First-principles data

NH2/NH-terminated β-Si3N4(0001) (6.0 NH2 nm⁻², 6.0 NH nm⁻²), band of the umbrella of CH3 bonded to C (one mode per cell) at the reacting site after the step N-H* + Si(nPr)(OMe)3 → N-Si(nPr)(OMe)2* + MeOH, slab model with a cell area of 1.5 nm² by GGA-PBEsol (remark: such values missed their lab check in r2SCAN+rVV10; the product may have lower forms) => vibrational frequency in the harmonic approximation 1331 cm-1
hydroxyl-terminated monoclinic HfO2(-111) with 2.3 terminal and 2.3 bridged OH per nm², band of the bend of OH bonded to two Hf (mixed with the Hf-O stretch of OH bonded to Hf; the 5th highest in wavenumber of 7 such; one mode per cell) at the reacting site before the step O-H* + O-Hf(OH)3* → (O)2Hf(OH)2* + H2O (earlier: HfCl4 binds at O-H and loses Cl as HCl, then H2O replaces the grafted group's Cl with OH, releasing HCl (three times)), slab model with a cell area of 1.3 nm² by rev-vdW-DF2 (remark: such values missed their lab check in r2SCAN+rVV10) => vibrational frequency in the harmonic approximation 678 cm-1
amorphous SiO2 with 4.1 OH per nm², band of the O-H stretch of hydrogen-bonded OH bonded to Si (the higher in wavenumber of 2 such; one mode per cell) at the reacting site before the step O-H* + SiMe3(OMe) → O-SiMe2(OMe)* + CH4, 1.5 nm² cell by rev-vdW-DF2 (remark: such values missed their lab check in r2SCAN+rVV10; one small patch, and a learned potential made the glass) => vibrational frequency in the harmonic approximation 3444 cm-1
hydroxylated α-Al2O3(0001) slab bearing 15.3 bridging OH per square nanometer of surface, gain peak (mostly the O-H stretch of hydrogen-bonded OH bonded to two Al and Ru; the lower in wavenumber of 2 such) in the infrared difference spectrum (after less before, reacting groups only, field normal to the surface, 20 cm-1 line width) of the step O-H* + Ru(EtCp)2 → O-Ru(EtCp)* + EtCpH, slab model with a cell area of 1.4 nm² by r2SCAN+rVV10 (remark: such values missed their lab check in r2SCAN+rVV10; the product may have lower forms) => vibrational frequency in the harmonic approximation 3508 cm-1